Calculated properties

DFT (PBEsol) run on (1 1 1) Ir3Fe surface (Pm-3m), film thickness 6.5 Å (remark: doubtful) finished: specific surface energy = 2.77 J/m2
DFT (PBEsol) run on CuCoSi2 (Pmc21), Pt on the Co site, dopant: Pt, 25% finished: density of states within about 0.4 eV of the Fermi energy = 0.324 states/eV per atom